DFT results

When ordered Si0.5Sn0.25Ge0.25 (C2/m, monoclinic) is calculated with LAK, the average electron speed at the Fermi level is 9.123 10⁵ m/s.
We ran HSE06 on ordered PbTe0.75Se0.25 (Pm-3m, cubic) and found that its average volume per atom is 33 Å3/atom.